| formula | case | theory | remark | longest O-O bond length in the adsorbate [angstrom] |
|---|---|---|---|---|
| O3 adsorbed on Ru(0001) precovered with 5.9 CH3 per nm² | 1.02 nm² cell | rev-vdW-DF2 | includes a transfer of charge that depends on the cell, and is probably overstated; an adsorbed state may be short-lived; only a state on top of the layer, and a chemisorbed one may have been missed; it may split as it lands | 1.35 |